Computed values

ωB97M-V/C-PCM//B3LYP-D4 run on the aqueous cleavage of the Si-C bond of Si(OH)3-CH(SiH3)2 (a cluster model of SiC or SiCO) by F⁻, 3 further explicit waters, etchant at 1 mol/L, associative path (remark: this method missed its lab check; the change with temperature is unreliable) finished: log10 of the Eyring rate per bond in s⁻¹ (80 °C, 1 mol/L of etchant) = -3.1
ωB97M-V/C-PCM//B3LYP-D4 run on the aqueous cleavage of the Si-Ge bond of Si(GeH3)2F-GeH3 (a cluster model of SiGe) by HF2⁻, 3 further explicit waters, etchant at 1 mol/L, associative path (remark: this method missed its lab check; the change with temperature is unreliable; rough, as its top isn't a saddle; ωB97M-V's barriers for Ge and SiGe are far above those from measured etch rates) finished: log10 of the Eyring rate per bond in s⁻¹ (80 °C, 1 mol/L of etchant) = 3.1